Computed values

formula & theory & remark & density of states within about 0.2 eV of the Fermi level [states/eV per atom] \\
\hline
zincblende Sn$_{0.5}$Ge$_{0.5}$ & DFT (PBEsol) & doubtful & 0.048 \\